- a free-standing (111) film of 3 cation layers cut from polar orthorhombic (Pca21) ZrO2, polar axis c, with 4 H2O taken up on each face per 46 Å² cell: HSE06 on r2SCAN+rVV10 geometries (remark: not checked against measurements; includes the effect of the field from its faces' net charge) surface excess energy per unit area relative to the parent crystal and gaseous H2O at 0 K, averaged over both sides -0.171 J/m^2, ΔE vs. bulk m-phase (P21/c) and free H2O at 0 K -18.6 meV per cation
- T-phase (P42/nmc) HfO2 (100) film with 8 layers of metal ions and vacuum on both sides, ε_∥ = -3% (biaxial), both faces clean, (hkl) in the 3.6 × 3.6 × 5.2 Å setting: LDA on r2SCAN+rVV10 geometries (remark: not checked against measurements; the film left that phase as it relaxed, and what it became depends on the search) surface excess energy per unit area, averaged over both sides and referenced to the equally strained crystal 1.648 J/m^2, energy relative to the unstrained bulk monoclinic (P21/c) phase 581.4 meV per cation, magnitude of the vacuum-level step across the film 0.00 eV
- T-phase (P42/nmc) Hf0.5Zr0.5O2 (112) film with 8 layers of metal ions and vacuum on both sides, hkl for a 3.6 × 3.6 × 5.2 Å cell, Hf/Zr planes alternating, 1 × (O → 2 F) per face per 37 Å²: LDA on r2SCAN+rVV10 geometries (remark: not checked against measurements; the film left that phase as it relaxed, and what it became depends on the search) area-normalized excess energy ΔE/2A (average of both faces, relative to the crystal and free HF and H2O at 0 K) 0.307 J/m^2, formation energy relative to bulk monoclinic P21/c and gas-phase HF and H2O at 0 K 172.4 meV per cation, magnitude of the vacuum-level step across the film 0.00 eV